DFT results

When W self-diffusion along the Σ5 (310)[001] symmetric tilt grain boundary in bcc W is calculated with PBEsol (remark: the same calculation in r2SCAN missed its lab check), the formation energy of the W vacancy is 2.40 eV and the formation energy of the W self-interstitial is 2.99 eV.